1. (101)-oriented α-cristobalite SiO<sub>2</sub> with 4.9 single surface silanol groups per square nanometer, etch step (*NH)2(*O)SiF + H(g) → (*NH)2SiHF + *O• (H• breaking the Si-O back bond, from the Si side; NH in place of two of the site's O neighbours), simulation box with 1.63 nm² in-plane area: RPBE//r²SCAN+rVV10 (remark: r2SCAN+rVV10 missed its lab check on barriers; a lower path may exist; semilocal DFT tends to lower or remove radicals' barriers; the saddle may be that of another motion) energy barrier from the adsorbed reactants to the transition state 1.87 eV, barrier height relative to the separated reactants 1.92 eV, reverse barrier (from the adsorbed state) 1.27 eV, overall forward barrier (maximum energy rise between any two states in reaction order) 1.92 eV
2. a-Si:H with C_H = 10 at.% (simulation cell: H<sub>12</sub>Si<sub>108</sub>), reaction Si-H + NH3 → Si-NH2 + H2 of one molecule with one Si-H bond, for the bond with the lowest-energy transition state found: PBE0-D3(BJ) on r²SCAN+rVV10 geometries (remark: barely checked against measurements; a learned potential made the glass; probably about 0.2 eV too low, to judge by coupled cluster on molecules) E<sub>TS</sub> − E(lowest state of the molecule beside the bond) 0.72 eV
3. Si(100)-(2×1), with one Cl on each dimer atom, etch step Cl(g) → Cl (on its neighbour Si), with none of the surface's bonds parted (the first reaction of Cl• near the C-Si back bond of (*Si)2(*SiCl)CCl; C in place of the reacting Si atom), 1.18 nm² cell: rev-vdW-DF2//r²SCAN+rVV10 (remark: r2SCAN+rVV10 missed its lab check on barriers; a structure isn't fully relaxed; another bond may react more easily; its electronic state is in doubt; semilocal DFT tends to lower or remove radicals' barriers; the etchant has already bound at the start; the saddle may be that of another motion) E<sub>a</sub> from the initial state of the path 0.06 eV
4. slab of Ge(111) whose top-layer atoms are each capped with one H, etch step (*Ge)2GeF2 + HCl(g) → (*Ge)GeClF2 + *GeH (HCl breaking the Ge-Ge back bond; once the site has reacted with 1 HF), simulation box with 1.25 nm² in-plane area: r²SCAN+rVV10 (remark: this method missed its lab check on barriers) energy barrier from the adsorbed reactants to the transition state 1.60 eV, barrier height relative to the separated reactants 1.28 eV, E<sub>a</sub> (reverse) 1.46 eV
5. β-Si<sub>3</sub>N<sub>4</sub>(0001) surface with 6.0 NH<sub>2</sub>/nm² and 6.0 NH/nm², reaction N-H* + Nb(OEt)5 → N-Nb(OEt)4* + EtOH (first ligand exchange), simulation box cross-sectional area: 1.50 nm2: RPBE//r²SCAN+rVV10 (remark: r2SCAN+rVV10 missed its lab check on barriers) E<sub>a</sub> (from the adsorbed state) 0.85 eV, E<sub>TS</sub> relative to the separated reactants 1.73 eV, E<sub>a</sub>,rev (from adsorbed products) 0.25 eV, largest energy rise from any state to any later state along the reaction coordinate, including product desorption 1.73 eV
6. (111) surface of palladium carrying 1.0 F per nm² on the terrace, etch step *Pd + *F → PdF(g) (the Pd is an adatom, and takes F from the terrace), periodic surface cell, 1.05 nm² in area: r²SCAN+rVV10 (remark: not checked against measurements; a higher saddle may lie on the way; r2SCAN+rVV10's magnetism here may be an artefact) barrier height 0.12 eV, E<sub>a</sub>,rev (from the adsorbed products) 0.21 eV
7. otherwise adsorbate-free Ge(001)-(2×1), reaction Br* + H* → HBr(g) (recombinative desorption) at the two atoms of one dimer (Ge-Br and Sn-H), slab model with a 2.56 nm² lateral cell: HSE06-D3(BJ)//r²SCAN+rVV10 (remark: r2SCAN+rVV10 missed its lab check on barriers) forward activation energy 1.46 eV, activation energy of the reverse reaction starting from the adsorbed products 0.11 eV, overall barrier height, largest energy difference between any state and a later, higher one, counting desorption 1.77 eV
8. bixbyite-structured Y<sub>2</sub>O<sub>3</sub> (111) surface without adsorbates, etch step *OH + *OH → *O + H2O(g) (H2O forming from OH and a neighbouring OH; once the site has reacted with 2 HCl), simulation box with 1.94 nm² in-plane area: rev-vdW-DF2//r²SCAN+rVV10 (remark: not checked against measurements; the initial surface may have a lower form; the saddle may be that of another motion) reaction barrier height 2.07 eV, reverse barrier height measured from the adsorbed product state 0.08 eV